Calculated properties

Within HSE06, as a correction to r²SCAN+rVV10, the (010) K2NaAlP2 surface (Ibam, orthorhombic) is found to have a HSE06 ionisation potential (IP) of 2.19 eV and a HSE06 electron affinity of the most stable surface of -0.28 eV.
Within r²SCAN+rVV10, Ac2SnTe (I41/amd, tetragonal) is found to have a volumetric mass density of 7.47 g/cm^3, an energy relative to competing phases of -17 meV/atom, a cohesive energy E_c of 4.79 eV atom⁻¹ and a total DOS at the Fermi energy of 0.13 per eV per atom.
Within OFR2, Hf5Ge4 (Pnma, orthorhombic) is found to have a formation energy from the elements of -0.73 eV atom⁻¹.
the (111) Th2Cu2Sn surface (P4/mbm, tetragonal) was studied in DFT (r2SCAN), where its surface energy per unit area equals 1.28 J m⁻².
Dy3Fe2Si3 (Cmcm, orthorhombic) was studied in DFT (r2SCAN) (remark: 4f moments left out), where its magnetization M equals 0.00 μ_B/atom.
Rh4GaGe3 (R3, rhombohedral) was studied in DFT (r2SCAN), where its formation energy from the elements equals -0.54 eV atom⁻¹.
Within r²SCAN+rVV10, the (103) InSn2Bi surface (I-42d, tetragonal) is found to have a surface energy per unit area of 0.62 J m⁻².
PdSe2O5 (C2/c) was studied in HSE06+D3, where its calculated E_g equals 3.00 eV.
Co9Si4B2 (I-42m, tetragonal) was studied in DFT (r2SCAN), where its incompressibility equals 238 GPa.
the (100) La5Ru2 surface (C2/c, monoclinic) was studied in DFT (r2SCAN), where its surface energy per unit area equals 0.70 J m⁻².
Within DFT (r2SCAN), NaInS2 (I-42d, tetragonal) is found to have a lowest E_f (antisite pair) of 2.02 eV.
Zn4BeS5 (I-4m2, tetragonal) was studied in DFT (r2SCAN), where its volumetric mass density equals 3.87 g/cm^3, its energy relative to competing phases equals 21 meV/atom and its cohesive energy E_c equals 3.44 eV atom⁻¹.
Mg2Pt5Ge (Cmmm, orthorhombic) was studied in DFT (r2SCAN), where its formation energy from the elements equals -0.73 eV atom⁻¹.
Within DFT (r2SCAN), PdSc16W15N48 (P1) is found to have an incompressibility of 189 GPa.
Within r²SCAN+rVV10, InGeTe3 (P-31m, trigonal) is found to have a ΔE_vac across an isolated layer of 0.00 eV.
Within DFT (r2SCAN), Zn5In2Te8 (I-4m2) is found to have a shear modulus of 21 GPa and a Young's modulus E of 53 GPa.